DFT results

According to r2SCAN+rVV10 with HSE06 band edges, Cu3Au(111) on BiOCl(001) (matlockite structure) has an electron barrier of 0.02 eV.